Simulation summary

PET-OMat-S (machine-learned potential) run on Ni6Co3Mn (P2_1/m, monoclinic) finished: bulk modulus = 182 GPa
SCAN run on Sn4AgAu2 (R-3m, rhombohedral), Ga_Sn center (4-fold site), 25% Ga doping finished: density of states within about 0.4 eV of the Fermi level = 0.334 states/eV per atom